Computed values

crystal & space group & case & theory & remark & result \\
\hline
amorphous phase of In-Ga-Zn-O with 3:2:1 cation stoichiometry & - & O atom (bonded to 3 In and 1 Zn; 3.65 Å from the defect) at interstitial H (charge +1; as a hydroxyl; nearest metals In at 2.6 Å, In at 2.6 Å, Ga at 2.6 Å, Ga at 2.7 Å and In at 3.0 Å) & LAK on r2SCAN geometries & such values missed their lab check; a learned potential made the glass & quadrupole coupling C_Q of ¹⁷O -1.40 MHz \\
amorphous In-Zn oxide (In:Zn = 1:3) & - & O atom (neighbours Zn at 1.94 Å (which has 4 O), Zn at 1.99 Å (4 O), Zn at 2.06 Å (4 O), Zn at 2.07 Å (4 O); 3.94 Å from the defect) at an O vacancy (charge 0; the missing O was bonded to 4 Zn; nearest metals Zn at 1.2 Å, Zn at 1.5 Å, Zn at 2.6 Å, Zn at 3.0 Å and Zn at 3.0 Å) & HSE06 ΔSCF on r2SCAN geometries & not checked against measurements; a learned potential made the glass; it may ionize in a larger cell; includes a lasting rearrangement of the glass & core-level O 1s binding-energy shift (relative to its element's mean in the defect-free film) 0.11 eV \\
Si₂H₆/TaSi₂(101̄2) (Si-terminated, Si precoverage 11.8 nm⁻²) & - & slab area 1.53 × 10⁻¹⁴ cm² per cell & rev-vdW-DF2 & this method missed its lab check on clean surfaces & adsorption energy (negative if bound) -0.48 eV \\
bare SrO-terminated tetragonal SrTiO₃(001) after adsorption of 7.4 HBr per nm² & - & periodic surface cell, 1.21 nm² in area & r2SCAN+rVV10 & a rebuilt layer, which a real surface needn't reach & highest occupied level of the slab's upper half (relative to vacuum) -7.29 eV; lowest unoccupied level of the slab's upper half (relative to vacuum) -4.98 eV \\
bare W(110) surface & - & Cl atom (bonded to Ta, and to W of the surface; one of 2 alike) of intact adsorbed TaCl5, surface coverage 0.88 nm⁻² & r2SCAN+rVV10 & partly dissociated, with a bond stretched by over 18%; at best metastable, as a reacted form is lower & bond length Cl-Ta 2.37 Å; bond length Cl-W (to the surface) 2.57 Å; height above the adsorbate-free surface's top heavy atom 2.7 Å \\
reaction of the SiGe model cluster SiH₃-GeH₃ with OH⁻ and N(CH₃)₄⁺ in water that breaks the Si–Ge bond & - & extra explicit H2O: 3, etchant: 1 mol/L, preassociated, mechanism: associative & r2SCAN-D4/SMD//B3LYP-D4 & this method missed its lab check; the change with temperature is unreliable; ωB97M-V's barriers for Ge and SiGe are far above those from measured etch rates & log10 of the Eyring rate per bond in s⁻¹ (80 °C, 1 mol/L of preassociated etchant) 4.4 \\
amorphous phase of In-Ga-Zn-O with 1:1:4 cation stoichiometry & - & O atom (bonded to 1 In, 1 Ga and 2 Zn at 1.98 to 2.22 Å), defect-free quenched configuration #6 & r2SCAN meta-GGA & such values missed their lab check; a learned potential made the glass & quadrupole coupling C_Q of ¹⁷O 1.65 MHz; field-gradient asymmetry η 0.70 \\
silicon (Si) & - & substitutional nitrogen dopant adjacent to a substitutional sulfur dopant, most stable geometry for each charge state & HSE06 hybrid DFT & - & relaxation volume (charge +1, Fermi level at the valence band top) -21.0 Å³; relaxation volume (charge +1, Fermi level at the conduction band bottom) -23.8 Å³; slope of the formation energy with tensile biaxial strain in the (001) plane (charge +1, Fermi level at the valence band top) 161 meV/%; slope of the formation energy with tensile strain under uniaxial stress along [110] (charge +1, Fermi level at the valence band top, minimum over orientations) -16 meV/%; slope of the formation energy with tensile strain under uniaxial stress along [110] (charge +1, Fermi level at the valence band top, maximum over orientations) 167 meV/% \\
amorphous In-Ga-Zn oxide (In:Ga:Zn = 2:1:2) & - & O atom (bonded to 2 In and 2 Zn; 2.63 Å from the defect) at an O vacancy with one H 2.3 Å away (charge -1; as H on metal; the missing O was bonded to 2 In and 1 Zn; the metals nearest to the vacant site are In at 1.6 Å, In at 1.8 Å, Zn at 2.3 Å, Zn at 2.8 Å and Zn at 3.3 Å) & LAK on r2SCAN geometries & such values missed their lab check; a learned potential made the glass; metals trap two of the electrons, and in HSE06 such forms are almost never as stable as charge +1 & quadrupole coupling C_Q of ¹⁷O 1.42 MHz \\
bond scission of adsorbed Al(CH₃)₃Cl that gives Al(CH₃)₃* and Cl* on nickel (111) & - & - & RPBE//rev-vdW-DF2 & a bond is so stretched that an adsorbate may be little more than its pieces; further bonds break past the saddle & activation barrier from the adsorbed reactant 0.28 eV \\
1L MoS₂ covered by amorphous SiO₂ & - & Mo atom (bonded to 1 F at 2.20 Å and 5 S at 2.37 to 2.39 Å; bonded to the added F; 3.1 Å into the monolayer MoS2 from the other interface) at an S vacancy with added 2 F (charge 0; 0.8 Å into the monolayer MoS2 from the interface) in a stack & r2SCAN ΔSCF on HSE06+D3(BJ) geometries & atoms' shifts narrowly missed their lab check; one small model of the interface & core-level Mo 3d binding-energy shift (relative to the same atom without the defect) 0.37 eV \\
trigonal tungsten semicarbide (W₂C) & P3̄1m, no. 162 & zinc diffusion by exchange with a vacancy, substituting for W, as a complex with a vacant W site & r2SCAN meta-GGA & - & Bader charge of Zn (at the transition state) 0.45 e; magnetic moment of Zn (at the transition state) 0 μB; relaxation volume (at the transition state) -4.8 Å³; shortest Zn-C distance (at the transition state) 2.15 Å; shortest Zn-W distance (at the transition state) 2.63 Å \\
amorphous phase of In-Ga-Zn-O with 5:1:6 cation stoichiometry & - & O atom (bonded to 1 In and 2 Zn; to 2 In and 2 Zn without the defect; 1.74 Å from the defect) at an O vacancy holding two H (charge +2; as one H on metal and a hydroxyl; the missing O was bonded to 2 In and 1 Ga; nearest metals Ga at 1.8 Å, In at 2.3 Å, In at 2.4 Å, Zn at 3.4 Å and Zn at 3.7 Å) & HSE06 on r2SCAN geometries & such values missed their lab check; a learned potential made the glass & quadrupole coupling C_Q of ¹⁷O 3.70 MHz \\
V_O near the a-Y₂O₃/a-SiO₂ interface & - & site with 2 Si and 1 Y neighbors in amorphous SiO₂, 1.3 Å away from interface 1 & HSE06 hybrid DFT & one site in one model; includes a wider rearrangement of the stack; not converged with the cell's size; this method missed its lab check & transition level above valence band of amorphous Y2O3 (+2/0) 2.31 eV; transition level below conduction band of amorphous Y2O3 (+2/0) 2.85 eV; transition level above valence band of amorphous SiO2 (+2/0) 3.72 eV; transition level below conduction band of amorphous SiO2 (+2/0) 3.75 eV \\
a 6-atom Sb cluster on bare GaAs(110) & - & lowest form found, unreacted with the surface & DFT (PBEsol) & the same calculation in r2SCAN+rVV10 missed its lab check & binding energy per atom against isolated adatoms (positive if bound) 0.89 eV; energy to detach one atom as an isolated adatom 1.42 eV; binding energy per atom against free atoms (positive if bound) 3.12 eV; energy to split into adsorbed clusters of 4 and 2 atoms 1.08 eV; energy to split into adsorbed clusters of 3 and 3 atoms 2.03 eV \\
an As vacancy with added H near the interface of Al2O3 on As-terminated GaAs(001) & - & 0.7 Å into the GaAs from interface 1, the upper As-terminated (001) face of GaAs against Al2O3 & r2SCAN meta-GGA & one site in one model; the glass itself may hold the carrier; its depth differs with its charge; the same calculation in HSE06 missed its lab check & transition level above valence band of GaAs (0/-1) 0.46 eV \\